Calculated properties

Calculations on Pb2ZrTiO6 (P4mm) with vdW-DF-C09 yield an average volume per atom of 13 A^3/atom.